DFT results

crystal & space group & system & theory & electron work function [eV] \\
\hline
SrPd$_2$P$_2$(100) & I4/mmm, No. 139 & 6.3-Å-thick slab & GGA-PBEsol & 3.80 \\